DFT results

compound & space group & theory & result & measured \\
\hline
TiNb2C & Cmmm & r2SCAN+rVV10 & density ρ 6.80 g/cm^3; formation energy ΔEcp relative to the most competing phases 169 meV atom⁻¹; cohesive energy of the solid 6.91 eV per atom; density of states at the Fermi energy 0.59 per eV per atom & - \\
Hf2GeSi3 & C2221 & DFT-r2SCAN & density ρ 8.68 g/cm^3; formation energy ΔEcp relative to the most competing phases 112 meV atom⁻¹; cohesive energy of the solid 5.56 eV per atom; density of states at the Fermi energy 0.29 per eV per atom & - \\
Ag3TaSe4 & P-43m & DFT-r2SCAN & density ρ 5.63 g/cm^3; formation energy ΔEcp relative to the most competing phases -44 meV atom⁻¹; cohesive energy of the solid 3.83 eV per atom & - \\
In31TcTe16Se32 & Cm & r2SCAN+rVV10 & density ρ 5.06 g/cm^3; formation energy ΔEcp relative to the most competing phases 42 meV atom⁻¹; cohesive energy of the solid 3.23 eV per atom & - \\
CuZn3InS5 & C2221 & DFT-r2SCAN & density ρ 4.40 g/cm^3; formation energy ΔEcp relative to the most competing phases 3 meV atom⁻¹; cohesive energy of the solid 3.38 eV per atom & - \\
Ta5Re & P4/mmm & r2SCAN+rVV10 & density ρ 17.54 g/cm^3; formation energy ΔEcp relative to the most competing phases 13 meV atom⁻¹; cohesive energy of the solid 8.48 eV per atom; density of states at the Fermi energy 0.78 per eV per atom & - \\
rock-salt CrN & Fm-3m & r2SCAN+rVV10 & density ρ 6.21 g/cm^3; formation energy ΔEcp relative to the most competing phases -326 meV atom⁻¹; cohesive energy of the solid 5.20 eV per atom & density 6.14 g/cm³ (fcc), cohesive energy 5.15 eV per atom (rock-salt) \\
CaMnRuGe2 & I-4m2 & DFT-r2SCAN & density ρ 6.33 g/cm^3; formation energy ΔEcp relative to the most competing phases 6 meV atom⁻¹; cohesive energy of the solid 4.41 eV per atom; density of states at the Fermi energy 0.41 per eV per atom & - \\
La4Pt2Bi & I-42d & DFT-r2SCAN & density ρ 8.88 g/cm^3; formation energy ΔEcp relative to the most competing phases 84 meV atom⁻¹; cohesive energy of the solid 5.25 eV per atom; density of states at the Fermi energy 1.03 per eV per atom & - \\
ZnAlON & Pmc21 & DFT-r2SCAN & density ρ 4.61 g/cm^3; formation energy ΔEcp relative to the most competing phases -10 meV atom⁻¹; cohesive energy of the solid 4.87 eV per atom & - \\
hexagonal W2N3 & - & r2SCAN+rVV10 & density ρ 12.22 g/cm^3; formation energy ΔEcp relative to the most competing phases 380 meV atom⁻¹; cohesive energy of the solid 6.48 eV per atom; density of states at the Fermi energy 0.37 per eV per atom & - \\
Sr3Cu2Sc2O5S2 & I4/mmm & DFT-r2SCAN & density ρ 4.83 g/cm^3; formation energy ΔEcp relative to the most competing phases 46 meV atom⁻¹; cohesive energy of the solid 5.61 eV per atom & - \\
chalcostibite CuSbS2 & Pnma & r2SCAN+rVV10 & density ρ 5.04 g/cm^3; formation energy ΔEcp relative to the most competing phases 2 meV atom⁻¹; cohesive energy of the solid 3.58 eV per atom & density 4.95 g/cm³ (chalcostibite) \\
ScIr3B & Pm-3m & DFT-r2SCAN & density ρ 15.05 g/cm^3; formation energy ΔEcp relative to the most competing phases 92 meV atom⁻¹; cohesive energy of the solid 7.02 eV per atom; density of states at the Fermi energy 0.42 per eV per atom & - \\
ZrTiMo & Imma & DFT-r2SCAN & density ρ 7.02 g/cm^3; formation energy ΔEcp relative to the most competing phases 23 meV atom⁻¹; density of states at the Fermi energy 1.15 per eV per atom & - \\
Pd5Pb2 & P4/mmm & DFT-r2SCAN & density ρ 12.26 g/cm^3; formation energy ΔEcp relative to the most competing phases 54 meV atom⁻¹; cohesive energy of the solid 3.99 eV per atom; density of states at the Fermi energy 0.24 per eV per atom & - \\